DFT results

Hf3TiP5 (Cm); DFT (r2SCAN); DOS within ~0.4 eV of E$_F$: 0.300 states/eV per atom; E$_{mix}$ (ref. Ti$_4$P$_5$ and Hf$_4$P$_5$, both I4/m): 15.03 meV atom⁻¹
ZrSn$_4$S$_{10}$, two-dimensional crystal; DFT (r2SCAN); valence band maximum below the vacuum level: 6.98 eV
Ba2TaS2Se2 (I4/mmm), (001) surface, 16.1 Å film; hybrid DFT (HSE06); calculated band-gap energy: 0.00 eV
RuPt$_2$Al$_4$ (R$\bar{3}$m, No. 166), (10$\bar{1}$1) surface plane, 10.8 Å film; DFT (r2SCAN); DOS within ~0.2 eV of E$_F$: 0.373 states/eV per atom